Computed values

crystal; space group; case; method; remark; smallest-magnitude principal value of the ³¹P hyperfine tensor [MHz]; intermediate-magnitude principal value of the ³¹P hyperfine tensor [MHz]; ³¹P A-tensor principal component of greatest magnitude [MHz]
zinc-blende InP; F-43m; N on P's site next to a vacancy of P, charge 0, spin 1/2, about C1 symmetry, nucleus: P with 4 In at 2.54 to 2.58 Å, 6.64 Å from the atom with the most spin; HSE06; "this charge is never the stable one; the isotropic part lacks core polarization"; 62.0; 63.1; 84.1